Calculated properties

compound  symmetry  functional  result
ZrTe2Br5  C2/m  r2SCAN+rVV10  Zr–Br nearest-neighbor distance 2.53 angstrom; shortest Te–Te bond length 2.71 angstrom
Zr6AgAu  Pm-3  r2SCAN  shortest Zr–Zr bond length 2.75 angstrom; Zr–Au nearest-neighbor distance 3.09 angstrom; Zr–Ag nearest-neighbor distance 3.10 angstrom
Au2SrSi2  I4/mmm  r2SCAN  shortest Si–Si bond length 2.37 angstrom; Au–Si nearest-neighbor distance 2.59 angstrom; Sr–Si nearest-neighbor distance 3.35 angstrom
Rb2CuTaS4  Fddd  r2SCAN+rVV10  Ta–S nearest-neighbor distance 2.28 angstrom; Cu–S nearest-neighbor distance 2.33 angstrom; Rb–S nearest-neighbor distance 3.44 angstrom
HfCo2Si  Cmcm  r2SCAN  Co–Si nearest-neighbor distance 2.32 angstrom; Hf–Si nearest-neighbor distance 2.74 angstrom
KNa3Pa2Se6  C2/m  r2SCAN+rVV10  Pa–Se nearest-neighbor distance 2.71 angstrom; Na–Se nearest-neighbor distance 2.92 angstrom; K–Se nearest-neighbor distance 3.16 angstrom
Sn3HgTl2Br8  R3m  r2SCAN+rVV10  Sn–Br nearest-neighbor distance 2.85 angstrom; Tl–Br nearest-neighbor distance 3.06 angstrom; Hg–Br nearest-neighbor distance 3.35 angstrom
ScZr8  I4/mmm  r2SCAN  shortest Zr–Zr bond length 3.20 angstrom; Sc–Zr nearest-neighbor distance 3.21 angstrom
Co7Mn2Hf3  R-3m  r2SCAN  shortest Co–Co bond length 2.37 angstrom; Mn–Co nearest-neighbor distance 2.45 angstrom; Hf–Co nearest-neighbor distance 2.78 angstrom; Hf–Mn nearest-neighbor distance 2.84 angstrom
GdPo  P-6m2  r2SCAN+rVV10  Gd–Po nearest-neighbor distance 3.21 angstrom
AlCuPtRh  F-43m  r2SCAN  Pt–Cu nearest-neighbor distance 2.58 angstrom; Rh–Al nearest-neighbor distance 2.58 angstrom; Rh–Cu nearest-neighbor distance 2.58 angstrom
Ca2CsBr5  Immm  r2SCAN+rVV10  Ca–Br nearest-neighbor distance 2.87 angstrom; Cs–Br nearest-neighbor distance 3.72 angstrom
GaAg3Y4  R-3m  r2SCAN  Y–Ag nearest-neighbor distance 3.11 angstrom; Y–Ga nearest-neighbor distance 3.12 angstrom
Co3B  Pnma  r2SCAN  Co–B nearest-neighbor distance 2.01 angstrom
AlCu4Sr2Ge3  P-4m2  r2SCAN  Cu–Ge nearest-neighbor distance 2.47 angstrom; Cu–Al nearest-neighbor distance 2.51 angstrom; Sr–Ge nearest-neighbor distance 3.22 angstrom
Ti3La2O9  P-1  r2SCAN  Ti–O nearest-neighbor distance 1.77 angstrom; La–O nearest-neighbor distance 2.35 angstrom
Mg2RhSi2  C2/m  r2SCAN  Rh–Si nearest-neighbor distance 2.35 angstrom; shortest Si–Si bond length 2.35 angstrom; Mg–Si nearest-neighbor distance 2.77 angstrom
Zn7Au2Sc3  R-3m  r2SCAN  shortest Zn–Zn bond length 2.55 angstrom; Au–Zn nearest-neighbor distance 2.66 angstrom; Sc–Zn nearest-neighbor distance 2.98 angstrom; Sc–Au nearest-neighbor distance 3.01 angstrom
Sc4FeGa  P-1  r2SCAN  Sc–Fe nearest-neighbor distance 2.60 angstrom; Sc–Ga nearest-neighbor distance 2.85 angstrom
PdTl2F8  C2/m  r2SCAN  Pd–F nearest-neighbor distance 2.09 angstrom; Tl–F nearest-neighbor distance 2.10 angstrom
Cr4Ti2Si5  Ibam  r2SCAN  Cr–Si nearest-neighbor distance 2.35 angstrom; shortest Si–Si bond length 2.35 angstrom; shortest Cr–Cr bond length 2.39 angstrom; Ti–Si nearest-neighbor distance 2.56 angstrom
Sc4TiNi5  P4/mmm  r2SCAN  Ti–Ni nearest-neighbor distance 2.57 angstrom; Sc–Ni nearest-neighbor distance 2.70 angstrom
MnPb5Sb2O11  Cmcm  r2SCAN+U  Sb–O nearest-neighbor distance 1.96 angstrom; Mn–O nearest-neighbor distance 2.24 angstrom; Pb–O nearest-neighbor distance 2.31 angstrom
CoFeNb6  Pm-3  r2SCAN  shortest Nb–Nb bond length 2.54 angstrom; Nb–Co nearest-neighbor distance 2.84 angstrom; Nb–Fe nearest-neighbor distance 2.84 angstrom